DFT (r2SCAN) gives CaHgTi2O6 [P42212] a density of 6.34 g/cm³, an energy above competing phases of 31 meV/atom and a cohesive energy of 5.67 eV/atom.
DFT (r2SCAN) gives Ti2Ge [P-62m] a density of 5.74 g/cm³, an energy above competing phases of -4 meV/atom, a cohesive energy of 5.09 eV/atom and a states at Fermi level of 0.54 per eV per atom.
DFT (r2SCAN) gives Mg8Cd2SeS9 [P3m1] a density of 2.78 g/cm³, an energy above competing phases of 27 meV/atom and a cohesive energy of 3.72 eV/atom.
DFT (r2SCAN) predicts that Ca4GaSe3 [Cmcm] has a density of 3.70 g/cm³, an energy above competing phases of 17 meV/atom, a cohesive energy of 4.20 eV/atom and a states at Fermi level of 0.11 per eV per atom.
DFT (r2SCAN) predicts that HoRh4B4 [P42/nmc] has a density of 9.89 g/cm³, an energy above competing phases of 17 meV/atom and a states at Fermi level of 0.47 per eV per atom.
DFT (r2SCAN) gives Ca2LuInTe4 [Cmmm] a density of 5.57 g/cm³ and a cohesive energy of 3.98 eV/atom.
DFT (r2SCAN) gives delafossite AuAlO2 [R-3m] a density of 9.54 g/cm³, an energy above competing phases of 15 meV/atom and a cohesive energy of 5.26 eV/atom.
DFT (r2SCAN) gives GdLu3O6 [Ia-3] a density of 9.01 g/cm³, an energy above competing phases of 10 meV/atom and a cohesive energy of 7.22 eV/atom.
DFT (r2SCAN) predicts that GaSiCN [P3m1] has a density of 4.78 g/cm³, an energy above competing phases of 85 meV/atom and a cohesive energy of 5.49 eV/atom.
DFT (r2SCAN) predicts that KAg [Pm-3m] has a density of 3.69 g/cm³, a cohesive energy of 1.72 eV/atom and a states at Fermi level of 0.16 per eV per atom.
DFT (r2SCAN) gives ScInSe2 [R-3m] a density of 5.17 g/cm³, an energy above competing phases of 39 meV/atom and a cohesive energy of 4.23 eV/atom.
DFT (r2SCAN) predicts that Y4C2F [Imma] has a density of 4.98 g/cm³, an energy above competing phases of 39 meV/atom, a cohesive energy of 5.85 eV/atom and a states at Fermi level of 0.40 per eV per atom.
DFT (r2SCAN) predicts that Zr3S4 [Cmmm] has a density of 4.84 g/cm³, an energy above competing phases of 54 meV/atom, a cohesive energy of 5.92 eV/atom and a states at Fermi level of 0.48 per eV per atom.
DFT (r2SCAN) predicts that HfTi4B4C3 [P-3m1] has a density of 6.38 g/cm³, an energy above competing phases of 44 meV/atom, a cohesive energy of 7.08 eV/atom and a states at Fermi level of 0.12 per eV per atom.
DFT (r2SCAN) predicts that La3BiO3 [C2/c] has a density of 6.45 g/cm³, an energy above competing phases of -57 meV/atom and a cohesive energy of 6.30 eV/atom.
DFT (r2SCAN) gives Na3P [P213] (no spin) a density of 1.97 g/cm³. As measured, Na3P (P63/mmc) has a density of 1.74 g/cm³.
DFT (r2SCAN) gives Zr3Pd [Cmcm] a density of 7.45 g/cm³, an energy above competing phases of 25 meV/atom, a cohesive energy of 5.64 eV/atom and a states at Fermi level of 1.04 per eV per atom.
DFT (r2SCAN) predicts that VRhB3 [Cmcm] has a density of 7.19 g/cm³, an energy above competing phases of 48 meV/atom, a cohesive energy of 6.33 eV/atom and a states at Fermi level of 0.30 per eV per atom.
DFT (r2SCAN) predicts that Y6C2O2N [C2/m] has a density of 5.45 g/cm³, an energy above competing phases of 15 meV/atom, a cohesive energy of 6.36 eV/atom and a states at Fermi level of 0.21 per eV per atom.
DFT (r2SCAN) gives Hf16N15 [Im-3m] a density of 13.74 g/cm³, an energy above competing phases of 32 meV/atom, a cohesive energy of 7.44 eV/atom and a states at Fermi level of 0.25 per eV per atom.
DFT (r2SCAN) predicts that MgAlSiAs3 [C2221] has a density of 3.63 g/cm³, an energy above competing phases of 18 meV/atom and a cohesive energy of 3.57 eV/atom.
r2SCAN+rVV10 predicts that Sb4TeSe5 [P21/m] has a density of 5.81 g/cm³, an energy above competing phases of 14 meV/atom and a cohesive energy of 2.97 eV/atom.
r2SCAN+rVV10 gives Ba5AgBi3 [P63/mcm] a density of 6.53 g/cm³, an energy above competing phases of 4 meV/atom and a cohesive energy of 3.46 eV/atom.
DFT (r2SCAN) gives Zr4Al2C5 [P-3m1] a density of 5.75 g/cm³, an energy above competing phases of 64 meV/atom, a cohesive energy of 6.93 eV/atom and a states at Fermi level of 0.29 per eV per atom.